optB86b-vdW predicts that a substitutional cobalt impurity at the platinum site in tetragonal Fe5Pt2PdNi2 in P4/mmm, #123 (25% Co doping) has a D(E) averaged from about 0.4 eV below to about 0.4 eV above EF of 0.931 states/eV per atom, a spin polarisation in the vicinity of the Fermi level of -53.43 %, a total magnetic moment per cell of 33.32 μB and a highest spin moment of any atom of 2.784 μB.
PBEsol predicts that a neutral gallium monovacancy (10-fold site) in triclinic SrAg3Ga9 in P-1, #2 (26-atom simulation cell) has a D(E) averaged from about 0.4 eV below to about 0.4 eV above EF of 0.327 states/eV per atom.
PBEsol gives Pt2NiCu2Al7 in Cm a D(E) averaged from about 0.4 eV below to about 0.4 eV above EF of 0.434 states/eV per atom.
r²SCAN+rVV10 predicts that Sb substituting for S (site 1 of 4) in SnMoS2Se2 in P1 (1 in 12) has a D(E) averaged from about 0.4 eV below to about 0.4 eV above EF of 0.304 states/eV per atom.
HSE06 predicts that a neutral copper monovacancy in rhombohedral MgSc4PtCu2 in R-3m, #166 (32-atom simulation cell) has a D(E) averaged from about 0.4 eV below to about 0.4 eV above EF of 0.589 states/eV per atom.
LDA gives a substitutional hafnium impurity at the scandium site in Heusler ScNi2In (site fraction 1/8) a D(E) averaged from about 0.4 eV below to about 0.4 eV above EF of 0.673 states/eV per atom.
r²SCAN+SOC gives hexagonal YCu2Al3 in P6/mmm, #191 a D(E) averaged from about 0.4 eV below to about 0.4 eV above EF of 0.252 states/eV per atom.
LDA gives a substitutional magnesium impurity at the zirconium site in 1T-ZrTe2 (site fraction 1/9) (remark: doubtful) a D(E) averaged from about 0.4 eV below to about 0.4 eV above EF of 0.326 states/eV per atom.